DFT-r2SCAN gives lead metatantalate (PbTa2O6) (P-31m) a net magnetic moment of 0.00 μB/atom.
DFT-r2SCAN gives K2PbGeO4 (R3m) a net magnetic moment of 0.00 μB/atom.